DFT results

Li₂InAlS₄ [I-4, No. 82] by r²SCAN+rVV10 → ΔE for the lowest-energy site swap of two unlike atoms 0.11 eV